Computed values

We ran DFT-PBEsol on the (100) surface of CdBeSe₂ [Pmn2₁, No. 31] (5.8 Å film) and found that its electron affinity χ is 3.87 eV.
When the (100) surface of HfGe [Cmcm, No. 63] (9.3 Å film) is calculated with DFT-r2SCAN (remark: doubtful), the D(E) averaged from about 0.2 eV below to about 0.2 eV above EF is 0.588 states/eV per atom.
When a neutral B interstitial in ZrMn2B2 [I4/mmm] (25-atom cell) is calculated with PBEsol+DMFT, the largest persistent d-electron local moment in the paramagnet is 1.118 Bohr magnetons and the highest instantaneous on-site magnetic moment of the d electrons is 2.201 Bohr magnetons.
We ran DFT-HSE06 on the (110) surface of Ga₂SiS [I-42d, No. 122] (11.7 Å film) and found that its electron affinity χ is 3.92 eV.
When Ga₅RuSc [P4/mmm, No. 123] is calculated with HISS, the D(E) averaged from about 0.4 eV below to about 0.4 eV above EF is 0.294 states/eV per atom.
We ran DFT-r2SCAN on Ni₅Fe₂ [R-3m, No. 166] and found that its enthalpy of formation is 0.00 eV/atom.
When the (010) surface of Ga₂Ge₂O₇ [P2₁/c, No. 14] (14.6 Å film) is calculated with r2SCAN+D3(BJ)-ATM, the calculated smallest valence-to-conduction band gap at the same k-point is 2.715 eV.
We ran DFT-PBEsol on Ti2CAs [P63/mmc] and found that its D(E) averaged from about 0.4 eV below to about 0.4 eV above EF is 0.535 states/eV per atom, its Hill shear modulus is 86.78 GPa, its Young's modulus (Voigt–Reuss–Hill average) is 224.6 GPa, its elastic stiffness constant C11 is 246.6 GPa, its elastic stiffness constant C12 is 150.9 GPa and its elastic stiffness constant C13 is 133.5 GPa.